Computed values

* orthoferrite SmFeO₃: HSE06 volumetric mass density 7.27 g cm⁻³, signed distance to the hull of all other phases (positive above) -5 meV per atom; vs measured: density 7.239 g/cm³ (single crystal, X-ray density, X-ray diffraction)
* Fe₂VSi (iron vanadium silicide) [Fm3̄m]: r2SCAN volumetric mass density 7.10 g cm⁻³, signed distance to the hull of all other phases (positive above) -20 meV per atom, atomization energy per atom 5.03 eV/atom, total density of states (TDOS) at E_F 0.36 per eV per atom
* CuPt-ordered GaAlAs₂: r²SCAN+rVV10 volumetric mass density 4.52 g cm⁻³, signed distance to the hull of all other phases (positive above) 3 meV per atom, atomization energy per atom 3.75 eV/atom
* Mg₂ZnS₃ (magnesium zinc sulfide) [Cc]: r²SCAN+rVV10 volumetric mass density 2.72 g cm⁻³, signed distance to the hull of all other phases (positive above) 48 meV per atom, atomization energy per atom 3.82 eV/atom